| Crystal | Symmetry | Case | Method | Theoretical direct band gap [eV] | lab value |
|---|---|---|---|---|---|
| monoclinic GaInSTe2 | Cc | -1.5% biaxial strain in (001), no Poisson relaxation | TPSSh | 1.987 | - |
| orthorhombic Al2In3N5 | Imm2 | - | sX-LDA | 1.392 | Al0.40In0.60N (alloy, P63mc): optical gap 2.3 eV (film, 298 K, apparent gap, high residual carrier concentration, optical transmittance) |